First-principles data

## LaYCN<sub>2</sub>O<sub>2</sub> [#156], neutral O vacancy (VO) (next to 1 La and 3 Y), 28-atom cell, μ<sub>i</sub> = μ<sub>i</sub>(pure element)
DFT (LDA) results
remark: doubtful: it includes the strain energy of another functional's geometry
energy of formation: 7.01 eV